Calculated properties

Formula & Space group & Method & Result \\
\hline
triclinic Sc2Ni2O5 & P-1 & r2SCAN+U & E_f -2.68 eV per atom \\
orthorhombic AlNiSb & Pmmn & r2SCAN+rVV10 & cell volume per atom 19.3 A^3/atom \\